[PET-OMAD-S (machine-learned potential)] TlPS₃(110) slab (Immm), d_slab = 20.5 Å: surface energy = 0.1 J/m2
[r2SCAN+D3(BJ)-ATM+SOC] CuHgInTe₃(010) slab (Cm), d_slab = 11.1 Å (remark: doubtful: it includes the strain energy of another functional's geometry): surface energy = 0.4 J/m2
[HSE06] GaAlPAs(112̄0) slab (P3m1), d_slab = 5.9 Å: surface energy = 0.8 J/m2
[PBEsol] Au8In (C2/m), (100) surface, 8.6 Å film: surface energy = 1.1 J/m2
[HSE06] Hf2Pt3 (I4/mmm), (001) surface, 14.6 Å film (remark: doubtful: it includes the strain energy of another functional's geometry): surface energy = 2.3 J/m2
[PBEsol] HfZrTi₂As₂(100) slab (I4mm), d_slab = 7.5 Å: surface energy = 2.1 J/m2
[PET-MAD-S 1.6 (machine-learned potential)] Ba₂IrO₃(010) slab (Immm), d_slab = 4.0 Å: surface energy = 0.9 J/m2
[HSE06] Fe₅Co₃(100) slab (I4/mmm), d_slab = 9.9 Å (remark: doubtful: it includes the strain energy of another functional's geometry): surface energy = 2.4 J/m2
[r2SCAN+D3(BJ)-ATM+SOC] Cd3Se2Te (Fdd2), (010) surface, 13.2 Å film (remark: doubtful: it includes the strain energy of another functional's geometry): surface energy = 0.4 J/m2
[LDA] ZrTa₂(101̄0) slab (P6₃/mmc), d_slab = 9.6 Å (remark: doubtful: it includes the strain energy of another functional's geometry): surface energy = 2.4 J/m2
[PET-OMat-S (machine-learned potential)] HfPd₂Ag(110) slab (P4/mmm), d_slab = 7.2 Å: surface energy = 1.3 J/m2
[HISS] W₃RuIr₂(110) slab (P4/mmm), d_slab = 7.8 Å (remark: doubtful: it includes the strain energy of another functional's geometry): surface energy = 4.0 J/m2
[LDA] In₆PSb₅(100) slab (C2), d_slab = 13.6 Å (remark: doubtful: it includes the strain energy of another functional's geometry): surface energy = 0.5 J/m2
[PET-OMAD-S (machine-learned potential)] Na₃NbSe₄(001) slab (I4̄3m), d_slab = 7.4 Å: surface energy = 0.2 J/m2
[HSE06] Ni₂Cu₇(101̄0) slab (P3̄1m), d_slab = 3.7 Å (remark: doubtful: it includes the strain energy of another functional's geometry): surface energy = 1.4 J/m2
[r²SCAN] Ga₅P₃As₂(100) slab (Imm2), d_slab = 7.8 Å: surface energy = 0.8 J/m2